Simulation summary

When TiTa2W3N6 [No. 156] is calculated with DFT-PBEsol (remark: without LO-TO splitting), the maximum zone-center phonon frequency (no LO-TO splitting) is 623 1/cm.
When TiCoPtGa [No. 119] is calculated with DFT-HSE06, the C33 is 350.6 GPa, the C44 is 100.5 GPa and the ν_VRH is 0.297.